Simulation summary

Calculations on La2NiSn4(010) (Amm2) (slab thickness = 6.8 Å) with HSE yield a theoretical E_gap of 0.00 eV.
Calculations on Cd2HgO3(10-10) (R-3m) (slab thickness = 5.9 Å) with LDA (remark: doubtful: the gap is so narrow that the bands may be crossed or inverted) yield a theoretical lowest direct bandgap of 0.130 eV.
Calculations on CaTi3Bi4 (Fmmm) with r²SCAN yield a lattice parameter a of 5.938 Å, a length of lattice vector b of 10.38 Å and a c lattice constant of 25.31 Å.
Calculations on Na3BrI2(110) (I4/mmm) (slab thickness = 15.7 Å) with GGA-PBEsol yield an electron affinity χ of 2.25 eV.
With optPBE-vdW, we obtain for Cu3ScIn2O6 (C2/m) a CBM effective mass of 0.60 m0.
With MS1, we obtain for MgPd9Cu2 (P4/mmm) a mean density of states in a window of roughly ±0.4 eV centred on EF of 0.856 states/eV per atom.
With PBEsol+DMFT, we obtain for Co6BSn2(111) (Fm-3m) (slab thickness = 12.9 Å) a long-time d-shell moment in the paramagnet (maximum over sites) of 0.735 μ_B, a largest unscreened (instantaneous) d-shell local moment of 1.545 μ_B and a quasiparticle mass renormalisation of 2.020.
Calculations on cadmium at the zinc position (Cd(Zn)) in CuZnGaSe3 (Cm) (1 out of 6) with LDA (remark: doubtful: it includes the strain energy of another functional's geometry) yield a substitution energy of 0.43 eV.
Calculations on Nb2Mo (I4/mmm) with MACE-MPA-0 (machine-learned potential) yield a volume per atom of 17.2 Å³ per atom.
With HSE, we obtain for AuSbTe (C2/c) a minimum interatomic distance of 2.703 Å.
With GGA-PBEsol, we obtain for Pd6NiIn5 (Immm) a Debye temperature from elastic constants of 209.4 K.
With GGA-PBEsol, we obtain for phosphorus at the tin position (P(Sn)) (site 2 of 4) in Sn2GeSi2 (P1) (1 out of 12) (remark: doubtful) a substitution energy of 0.24 eV.
Calculations on HfRu2Ge(110) (Fm-3m) (slab thickness = 4.4 Å) with GGA-PBEsol yield a workfunction of 4.25 eV.
Calculations on Nb4W5(100) (I4/mmm) (slab thickness = 9.6 Å) with HSE (remark: doubtful) yield a mean density of states in a window of roughly ±0.2 eV centred on EF of 0.691 states/eV per atom.
With r²SCAN, we obtain for BaPtAuAs2 (P4/nmm) a lattice parameter a of 4.619 Å and a c lattice constant of 10.29 Å.
With r²SCAN, we obtain for a neutral potassium self-interstitial (K(i)) in FrKCl2 (R-3m) (cell size N_atoms = 28) a maximum host-atom displacement of 0.562 Å.